Simulation summary

Calculations on a neutral Al vacancy in Ba2AlTe4 (P21/m) (28-atom cell) with GGA-PBEsol (remark: doubtful) yield a DOS near EF (about ±0.4 eV) of 0.615 states/eV per atom. With v2-sregTM, we obtain for monoclinic GeSiCSn (Pm, #6) a DOS near EF (about ±0.4 eV) of 0.153 states/eV per atom. With LDA, we obtain for monoclinic YAuBi2 (C2/m, #12) a DOS near EF (about ±0.4 eV) of 0.415 states/eV per atom. With HSE06, we obtain for CaMgY2 (P4mm) a DOS near EF (about ±0.4 eV) of 1.133 states/eV per atom. Calculations on rhombohedral TaNb2WC3 (R3m, #160) with AM05 yield a DOS near EF (about ±0.4 eV) of 0.441 states/eV per atom. With GGA-PBEsol, we obtain for tetragonal CaMg4Sn3 (P4/mmm, #123) a DOS near EF (about ±0.4 eV) of 0.275 states/eV per atom. Calculations on cubic TiMn2Sb (Fm-3m, #225) with AM05 (remark: doubtful) yield a DOS near EF (about ±0.4 eV) of 0.941 states/eV per atom, a spin polarisation in the vicinity of the Fermi level of -33.61 % and a maximum site-projected spin moment of 2.762 Bohr magnetons. Calculations on monoclinic Sr2Ag (C2/m, #12) with GGA-PBEsol yield a DOS near EF (about ±0.4 eV) of 0.827 states/eV per atom. With r2SCAN+rVV10, we obtain for Pd_Pt in hexagonal PtAg3 (P-6m2, #187) (1 in every 9 substituted) a DOS near EF (about ±0.4 eV) of 0.321 states/eV per atom. Calculations on Pd5SnP (P4/mmm) with r²SCAN yield a DOS near EF (about ±0.4 eV) of 0.394 states/eV per atom. Calculations on S_P (site 1 of 3) in tetragonal ordered InP0.375Sb0.625 (P4mm, #99) (1 in every 6 substituted) with mBEEF yield a DOS near EF (about ±0.4 eV) of 0.373 states/eV per atom. With BLYP, we obtain for neutral V_Mg (site 5 of 5) in hexagonal Mg15Mn (P-6m2, #187) (48 atoms per supercell) a DOS near EF (about ±0.4 eV) of 0.474 states/eV per atom, a spin polarisation in the vicinity of the Fermi level of -20.38 % and a maximum site-projected spin moment of 3.572 Bohr magnetons. With GGA-PBEsol, we obtain for Lu_Y (next to 2 Sb, 1 Sn and 3 Te) in rhombohedral Y8SnSb3Te4 (R-3m, #166) (with 12.5% lutetium) a DOS near EF (about ±0.4 eV) of 0.346 states/eV per atom. Calculations on tetragonal Pd2AuAl (P4/mmm, #123) with GGA-PBEsol yield a DOS near EF (about ±0.4 eV) of 0.318 states/eV per atom. With r2SCAN-L, we obtain for a neutral Y vacancy in Y2Pd6B (Fm-3m) (36-atom cell) a DOS near EF (about ±0.4 eV) of 0.389 states/eV per atom. With BEEF-vdW, we obtain for P_As (next to 4 Al) in trigonal GaAl3N2As2 (P3m1, #156) (1 in every 8 substituted) a DOS near EF (about ±0.4 eV) of 0.112 states/eV per atom. Calculations on orthorhombic ordered Ca4Mg0.5Zn2.5 (Amm2, #38) with r²SCAN yield a DOS near EF (about ±0.4 eV) of 0.620 states/eV per atom and an energy of mixing ΔE_mix (reference states: Ca4Mg3 and Ca4Zn3, both in space group I4/mmm) of -2.605 meV/atom. Calculations on Pd_Cu in hexagonal La5CuBi3 (P63/mcm, #193) (1 in every 4 substituted) with r2SCAN+rVV10 yield a DOS near EF (about ±0.4 eV) of 0.982 states/eV per atom. Calculations on monoclinic Sc6GeTe2S3 (C2, #5) with GGA-PBEsol yield a DOS near EF (about ±0.4 eV) of 0.467 states/eV per atom, a Hill shear modulus of 48.88 GPa, an E_VRH of 123.1 GPa, an ω_max(Γ) of the simulation cell of 325.4 cm-1, an energy of mixing ΔE_mix (reference states: Sc6GeS5 and Sc6GeTe5, both in space group C2/m) of 65.58 meV/atom and a VRH Poisson's ratio of 0.259. Calculations on monoclinic YCu4Ga8 (C2/m, #12) with r2SCAN+rVV10 yield a DOS near EF (about ±0.4 eV) of 0.260 states/eV per atom. With BEEF-vdW, we obtain for a neutral Co-on-Os antisite in Sr2CoOsO6 (I4/m) (40-atom cell) a DOS near EF (about ±0.4 eV) of 0.643 states/eV per atom, a spin polarisation in the vicinity of the Fermi level of -10.14 %, a net μ_spin per cell of 18 Bohr magnetons and a maximum site-projected spin moment of 2.575 Bohr magnetons. With r²SCAN, we obtain for neutral Vac_V in tetragonal Ti2VCN2 (I4mm, #107) (30 atoms per supercell) a DOS near EF (about ±0.4 eV) of 0.328 states/eV per atom. Calculations on Te_S (site 2 of 4) in a sheet of TaMo3S4Se4 (1 in every 12 substituted) with GGA-PBEsol yield a DOS near EF (about ±0.4 eV) of 0.370 states/eV per atom. With r²SCAN, we obtain for W substituting for Pu in PuRuB4 (Cmmm) (1 in 4) (remark: not the ground state) a DOS near EF (about ±0.4 eV) of 0.415 states/eV per atom, a spin polarisation in the vicinity of the Fermi level of 33.42 %, a net μ_spin per cell of 13.21 Bohr magnetons and a maximum site-projected spin moment of 4.208 Bohr magnetons.